{"formula": "BaAuGe2", "sg": "#63", "xc": "r2SCAN", "unscreened plasma energy of free electrons [eV]": 3.13, "least unscreened plasma energy over polarisations [eV]": 1.02, "lowest plasmon [eV]": 11.67, "sunlight absorbed by an opaque piece [%]": 55, "daylight through a 10 nm film [%]": 33, "width of hyperbolic range [eV]": 0.45}
{"formula": "ordered Mg1.5Zn1.5Ag", "sg": "#47", "xc": "r2SCAN", "unscreened plasma energy of free electrons [eV]": 7.59, "least unscreened plasma energy over polarisations [eV]": 7.07, "lowest plasmon [eV]": 10.51, "plasmonic quality −ε1/ε2 at 633 nm": 1.1, "sunlight absorbed by an opaque piece [%]": 19, "daylight through a 10 nm film [%]": 16}